DFT results

* rutile TiO2 supercell (8 formula units) with 2 Al and 1 Mo substituting for Ti atoms, lowest arrangement found, stress-free, space group Imm2: r2SCAN+rVV10 (remark: not checked against measurements; another form of the cell is lower in this method; functionals give different space groups) CBM Ti fraction 0.22